{"formula": "Ti2RuB2", "sg": "P4/mbm", "xc": "r2SCAN meta-GGA", "E_f [eV atom⁻¹]": -1.0}
{"formula": "Fe2Si", "sg": "P-62m", "case": "(10-10) surface, 22.2 Å film", "xc": "r2SCAN+rVV10", "remark": "doubtful: it includes the strain energy of another functional's geometry", "E_surf [J/m^2]": 2.6}